HSE06-D3(BJ)//r2SCAN+rVV10 run on (101) surface of α-cristobalite SiO2 with 4.9 Q³ silanols per nm², reaction O-H* + AlBr3 → O-AlBr2* + HBr (first ligand exchange), 1.63 nm² cell finished: calculated E_gap (thin slab, incl. surface states, before reaction) = 7.75 eV, E_HOMO − E_vac of the slab before the reaction step = -9.19 eV, position of the initial slab's lowest empty electronic state relative to E_vac = -1.44 eV, calculated thin-slab band gap including surface states after the reaction and removal of any gaseous product = 6.63 eV, E_HOMO − E_vac of the slab after the reaction step with any gaseous product removed = -8.38 eV, E_LUMO of the reacted slab vs. vacuum (any gas-phase product removed) = -1.75 eV